Calculated properties

Calculations on the reaction CH3CHCH2* → CH3CHCH* + H* on Mo(321) with harmonic transition-state theory on optB88-vdW//rev-vdW-DF2 (remark: the same calculation in rev-vdW-DF2 missed its lab check on barriers) yield a log10 of the forward rate constant in s⁻¹ (200 °C) of 6.5, a log10 of the forward rate constant in s⁻¹ (300 °C) of 7.7, a log10 of the forward rate constant in s⁻¹ (400 °C) of 8.5, a log10 of the backward rate constant in s⁻¹ (300 °C, per site at unit coverages) of 3.7 and a log10 of the reaction probability per collision from the gas (300 °C) of 0.0. Calculations on C incorporated on the Hf sublattice in triclinic HZO (#2) (an ordered alloy) with r2SCAN with HSE06 band edges (remark: a charge may not be stable; the host's gap may be too narrow; the carriers probably lie mostly on the host's atoms) yield a transition level above valence band (0/-1) of 4.34 eV and a transition level below conduction band (0/-1) of 1.03 eV. Calculations on the reaction SiF* → F* + Si* on Si/Ti-terminated Ti5Si3(0001) with rev-vdW-DF2 (remark: this method missed its lab check; the program warned about an electronic state) yield an activation barrier from the adsorbed reactant of 0.15 eV. Calculations on interstitial F in loosely packed, low-density amorphous InGaZnO4 (5.53 g/cm³) (at a site where it rests at charge -1 as a fluoride ion, with F bonded to Zn at 2.13 Å, In at 2.16 Å, In at 2.38 Å, Fermi level at the conduction band minimum, against ½F2) with DD-PBE0 (remark: a learned potential made the glass; not checked against measurements; one site in one model) yield a formation energy (charge -1) of -3.72 eV.